Simulation summary

compound	symmetry	theory	result
CaYPdGa	F-43m	r²SCAN	plasma frequency ωp 5.67 eV; rms Fermi velocity ⟨v_F²⟩^(1/2) 7.00 ×10⁵ m/s; bulk resistivity × electron mean free path 11.1 ×10⁻¹⁶ Ω m²
PtAuZn2	I4/mmm	r²SCAN	plasma frequency ωp 7.78 eV; rms Fermi velocity ⟨v_F²⟩^(1/2) 10.3 ×10⁵ m/s; bulk resistivity × electron mean free path 9.85 ×10⁻¹⁶ Ω m²; plasma frequency along the direction where it is lowest 6.99 eV; ħω_p (max) 9.14 eV; ρ × λ (best axis) 7.63 ×10⁻¹⁶ Ω m²
Y3Ni4Al2	C2/m	r²SCAN	plasma frequency ωp 3.58 eV; rms Fermi velocity ⟨v_F²⟩^(1/2) 3.85 ×10⁵ m/s; bulk resistivity × electron mean free path 16.0 ×10⁻¹⁶ Ω m²; plasma frequency along the direction where it is lowest 2.59 eV; ħω_p (max) 4.67 eV; ρ × λ (best axis) 10.3 ×10⁻¹⁶ Ω m²
AgNiTe	F-43m	r²SCAN	plasma frequency ωp 5.07 eV; rms Fermi velocity ⟨v_F²⟩^(1/2) 5.66 ×10⁵ m/s; bulk resistivity × electron mean free path 11.1 ×10⁻¹⁶ Ω m²
Y10Sb3Se7	C2/m	r²SCAN+rVV10	plasma frequency ωp 4.38 eV; rms Fermi velocity ⟨v_F²⟩^(1/2) 6.58 ×10⁵ m/s; bulk resistivity × electron mean free path 18.0 ×10⁻¹⁶ Ω m²; plasma frequency along the direction where it is lowest 4.01 eV; ħω_p (max) 4.61 eV; ρ × λ (best axis) 16.4 ×10⁻¹⁶ Ω m²
ScCo3Ge2	P6/mmm	r²SCAN	plasma frequency ωp 3.11 eV; rms Fermi velocity ⟨v_F²⟩^(1/2) 3.36 ×10⁵ m/s; bulk resistivity × electron mean free path 18.5 ×10⁻¹⁶ Ω m²; plasma frequency along the direction where it is lowest 2.64 eV; ħω_p (max) 3.87 eV; ρ × λ (best axis) 12.8 ×10⁻¹⁶ Ω m²
NiCu3Zn4	P4/mmm	r²SCAN	plasma frequency ωp 7.89 eV; rms Fermi velocity ⟨v_F²⟩^(1/2) 9.99 ×10⁵ m/s; bulk resistivity × electron mean free path 8.47 ×10⁻¹⁶ Ω m²; plasma frequency along the direction where it is lowest 7.46 eV; ħω_p (max) 8.68 eV; ρ × λ (best axis) 7.96 ×10⁻¹⁶ Ω m²
VRuRhGa	F-43m	r²SCAN	plasma frequency ωp 2.13 eV; rms Fermi velocity ⟨v_F²⟩^(1/2) 1.62 ×10⁵ m/s; bulk resistivity × electron mean free path 18.5 ×10⁻¹⁶ Ω m²; current spin polarisation P 85 %
Ta2C	Pnma	r²SCAN	plasma frequency ωp 2.79 eV; rms Fermi velocity ⟨v_F²⟩^(1/2) 4.87 ×10⁵ m/s; bulk resistivity × electron mean free path 33.3 ×10⁻¹⁶ Ω m²; plasma frequency along the direction where it is lowest 2.46 eV; ħω_p (max) 3.19 eV; ρ × λ (best axis) 26.2 ×10⁻¹⁶ Ω m²
Ni2S3	R-3	r²SCAN	plasma frequency ωp 1.59 eV; rms Fermi velocity ⟨v_F²⟩^(1/2) 2.17 ×10⁵ m/s; bulk resistivity × electron mean free path 45.1 ×10⁻¹⁶ Ω m²; plasma frequency along the direction where it is lowest 1.49 eV; ħω_p (max) 1.76 eV; ρ × λ (best axis) 37.3 ×10⁻¹⁶ Ω m²
Y3Zn2Ga	P4/mmm	r²SCAN	plasma frequency ωp 3.72 eV; rms Fermi velocity ⟨v_F²⟩^(1/2) 3.92 ×10⁵ m/s; bulk resistivity × electron mean free path 16.1 ×10⁻¹⁶ Ω m²; plasma frequency along the direction where it is lowest 3.51 eV; ħω_p (max) 3.82 eV; ρ × λ (best axis) 14.8 ×10⁻¹⁶ Ω m²
CsLiAmO3	Cmcm	r²SCAN	plasma frequency ωp 1.98 eV; rms Fermi velocity ⟨v_F²⟩^(1/2) 2.89 ×10⁵ m/s; bulk resistivity × electron mean free path 43.2 ×10⁻¹⁶ Ω m²; plasma frequency along the direction where it is lowest 0.15 eV; ħω_p (max) 2.88 eV; ρ × λ (best axis) 21.7 ×10⁻¹⁶ Ω m²
Au5Zn2	Ibam	r²SCAN	plasma frequency ωp 5.95 eV; rms Fermi velocity ⟨v_F²⟩^(1/2) 9.64 ×10⁵ m/s; bulk resistivity × electron mean free path 14.4 ×10⁻¹⁶ Ω m²; plasma frequency along the direction where it is lowest 5.26 eV; ħω_p (max) 6.34 eV; ρ × λ (best axis) 13.2 ×10⁻¹⁶ Ω m²
Ir2Zn2B	Cmcm	r²SCAN	plasma frequency ωp 3.45 eV; rms Fermi velocity ⟨v_F²⟩^(1/2) 4.90 ×10⁵ m/s; bulk resistivity × electron mean free path 21.5 ×10⁻¹⁶ Ω m²; plasma frequency along the direction where it is lowest 1.71 eV; ħω_p (max) 4.48 eV; ρ × λ (best axis) 12.8 ×10⁻¹⁶ Ω m²
Sr2Mg5In5	Pmmm	r²SCAN	plasma frequency ωp 4.70 eV; rms Fermi velocity ⟨v_F²⟩^(1/2) 7.82 ×10⁵ m/s; bulk resistivity × electron mean free path 18.4 ×10⁻¹⁶ Ω m²; plasma frequency along the direction where it is lowest 4.44 eV; ħω_p (max) 5.16 eV; ρ × λ (best axis) 16.0 ×10⁻¹⁶ Ω m²
HfNbB3	Cmcm	r²SCAN	plasma frequency ωp 4.18 eV; rms Fermi velocity ⟨v_F²⟩^(1/2) 7.13 ×10⁵ m/s; bulk resistivity × electron mean free path 21.2 ×10⁻¹⁶ Ω m²; plasma frequency along the direction where it is lowest 3.87 eV; ħω_p (max) 4.57 eV; ρ × λ (best axis) 18.0 ×10⁻¹⁶ Ω m²